| Crystal | System | Method | Remark | Energy of the transition state relative to the neutral passivated site alone [eV] | Energy of the final state relative to the neutral passivated site alone [eV] |
|---|---|---|---|---|---|
| N dangling bond bonded to two Si, close to the interface of Si3N4 on polar GaN faces | 3.3 Å into the amorphous Si3N4 from interface 2, the N face, (000-1), of GaN against Si3N4, total charge 0, reaction: N-H → bare N + H on a nearby anion | HISS | one path at one site in one model; not checked against measurements | 2.17 | 1.64 |